{"formula": "monoclinic AlGaIn2Sb2As2", "sg": "Pm, no. 6", "case": "1 + 1 superlattice", "xc": "r²SCAN+D3(BJ)", "remark": "doubtful: it includes the strain energy of another functional's geometry", "formation enthalpy [eV/atom]": -0.27}
{"formula": "Ti2MoWC2", "sg": "P3m1", "case": "2 + 2 superlattice", "xc": "MACE-MPA-0 (machine-learned potential)", "formation enthalpy [eV/atom]": -0.50}